{"formula": "amorphous gallium zinc oxide with an atomic Ga:Zn ratio of 1:1", "case": "O atom (bonded to 1 Ga and 2 Zn; 3.56 Å from the defect) at interstitial H (charge -1; as a hydroxyl; nearest metals Ga at 2.3 Å, Zn at 2.4 Å, Zn at 2.6 Å, Zn at 2.7 Å and Zn at 2.9 Å)", "xc": "r2SCAN meta-GGA", "remark": "such values missed their lab check; a learned potential made the glass; metals trap two of the electrons", "C_Q(¹⁷O) [MHz]": 3.40, "electric-field-gradient (EFG) asymmetry η": 0.83}